{"compound": "C3H5N9", "space_group": "P-1", "system": "pressurized to 3 GPa", "method": "HSE06+D3", "maximum first-shell bond length around hydrogen [Å]": 1.089, "volume change [%]": -13.12}
{"compound": "K2SF2Cl4", "space_group": "I4/mmm", "system": "same cell size and shape as K2SeF2Cl4", "method": "HSE06", "calculated min. direct gap [eV]": 3.158, "hole effective mass (harmonic mean over directions) [m_0]": 1.758}
{"compound": "Pb3SnMgTe5 (lead tin magnesium telluride)", "space_group": "R3m", "method": "PET-OMAD-S (machine-learned potential)", "cell volume per atom [Å^3/atom]": 31}
{"compound": "AgBiOSe", "space_group": "P4/nmm", "method": "r²SCAN", "formation enthalpy [eV atom⁻¹]": -0.7}
{"compound": "RbPbCl3 (rubidium lead trichloride)", "space_group": "I4/mcm", "method": "HISS", "calculated min. direct gap [eV]": 3.457}
{"compound": "Ag-Sn compound Ag3Sn4", "space_group": "P-3m1", "method": "BEEF-vdW", "remark": "doubtful: the average over energy may be far from the value at the Fermi level itself, and can even change the other way", "DOS within ~0.2 eV of EF [states/eV per atom]": 0.416}
{"compound": "VNi2Si3 (vanadium nickel silicide)", "space_group": "R3m", "method": "BEEF-vdW", "DOS within ~0.2 eV of EF [states/eV per atom]": 0.591}
{"compound": "D022 titanium trialuminide", "space_group": "I4/mmm", "expt.": "shear modulus 93 GPa (tI8, polycrystal, average of single-crystal constants), Young's modulus 220 GPa (nanoindentation), C11 217.7 GPa (tetragonal, single crystal), C12 57.7 GPa (tetragonal, single crystal), C13 45.5 GPa (tetragonal, single crystal), C33 217.5 GPa (tetragonal, single crystal)", "method": "CHGNet 0.3.0 (machine-learned potential)", "GH [GPa]": 23.06, "Hill-averaged Young's modulus [GPa]": 63.43, "C11 [GPa]": 98.36, "C12 [GPa]": 75.51, "C13 [GPa]": 70.66, "C33 [GPa]": 139.4}
{"compound": "C4H10F4GeS2", "space_group": "P21/c", "system": "pressurized to 6 GPa", "method": "SevenNet-0+D3(BJ) (machine-learned potential)", "wavenumber of the lowest-lying optical phonon at the Brillouin zone centre (negative if imaginary) [cm^-1]": 26.10}
{"compound": "Pb3Mg2Sn3S8 (lead magnesium tin sulfide)", "space_group": "Cm", "method": "r²SCAN", "remark": "doubtful: it includes the strain energy of another functional's geometry", "formation enthalpy [eV atom⁻¹]": -0.8}
{"compound": "Si6CSn4Ge", "space_group": "P1", "system": "-1.5% biaxial strain in the (010) plane", "method": "r²SCAN", "ΔE vs. the undeformed cell [meV atom⁻¹]": 5.531, "avg. in-plane stress (+ = tension) [GPa]": -2.679}
{"compound": "IrPt4Ni3", "space_group": "I4/mmm", "method": "r²SCAN", "DOS within ~0.2 eV of EF [states/eV per atom]": 1.085, "spin polarization near EF [%]": -46.45, "GH [GPa]": 109.0, "Hill-averaged Young's modulus [GPa]": 286.0, "C11 [GPa]": 361.8, "C12 [GPa]": 209.4}